First-principles data

At the HSE06+D3(BJ) level, monoclinic SnHf2S4Se2 (Cm) shows a calculated electronic band gap of 1.07 eV.

At the r2SCAN level, monoclinic Mn2Hg2S3Te (Pm) shows a magnetic moment per atom of 0.00 Bohr magnetons per atom.

At the HSE06 level, tetragonal Sn2CdBeP4 (I-4) shows a calculated electronic band gap of 1.58 eV.

According to PBEsol, triclinic AgCuSrGeSSe3 (P1) has a calculated electronic band gap of 0.62 eV.

According to PBEsol, orthorhombic Bi2CsF7 (Cmmm) (at 2.5 GPa) (remark: without LO-TO splitting) has a maximum zone-center phonon frequency (no LO-TO splitting) of 470 cm-1.

At the PET-OMat-S (machine-learned potential) level, cubic Cu7Pd (Fm-3m) shows an enthalpy of formation of -0.05 eV atom⁻¹.

At the mBEEF level, Ag8Al (I4/mmm) (+1.5% biaxial strain in the (110) plane) shows a DOS near E_F (about ±0.2 eV) of 0.271 states/eV per atom.

According to PBEsol, orthorhombic AlInMn (Pmmm) has a volume per atom of 18.0 Å³ per atom.

According to PBEsol, rhombohedral Ga4C3 (R-3m) (-0.8% biaxial strain in the (0001) plane) has a volume per atom of 12.1 Å³ per atom.

According to MACE-MPA-0 (machine-learned potential), orthorhombic GaInK2H4 (Amm2) has a G_VRH of 9.73 GPa, a modulus of elasticity (Hill average) of 24.63 GPa, a highest Γ-point phonon frequency of the simulation cell of 1495 cm-1, an E_mix (ref. KGaH2 and KInH2, both Cmcm) of 8.322 meV per atom, a Poisson's ratio (Voigt–Reuss–Hill average) of 0.266 and a longitudinal acoustic velocity (polycrystalline average) of 3.373 km s⁻¹.

At the WC level, hexagonal AlTaMoC (P-6m2) shows a DOS near E_F (about ±0.2 eV) of 0.436 states/eV per atom.

At the r2SCAN level, hexagonal PtSrP (P63/mmc) shows a calculated electronic band gap of 0.00 eV.

At the r2SCAN level, trigonal WTa2TiN4 (P3m1) shows an enthalpy of formation of -1.19 eV atom⁻¹.

At the HSE06 level, Be2CuAlTe4 (I-42m) shows a calculated direct band gap of 2.490 eV.

At the r2SCAN+D3(BJ)-ATM level, AlO (Immm) shows a highest Γ-point phonon frequency of the simulation cell of 734.1 cm-1.

According to HSE06, orthorhombic Ta4Ti2ZrHfGe4 (Amm2) has a DOS near E_F (about ±0.4 eV) of 0.398 states/eV per atom and a highest Γ-point phonon frequency of the simulation cell of 273.4 cm-1.